First-principles data

With HSE06, on the structure from r2SCAN, of the electrons alone, at long wavelengths, we obtain for orthorhombic gadolinium orthoferrite a Δn (HSE06) of 0.039 and a n_HSE06 of 2.264.

Calculations on Ti2SnO6 (#15) with HSE06, on the structure from r2SCAN, of the electrons alone, at long wavelengths yield a Δn (HSE06) of 0.057 and a n_HSE06 of 2.224.